Computed values

Mn9InGa2 (P-62m) was studied in DFT (PBE) (remark: doubtful: it includes the strain energy of another functional's geometry), where its energy of mixing ΔE_mix (reference states: Mn3Ga and Mn3In, both in space group P-6m2) equals 31.31 meV/atom.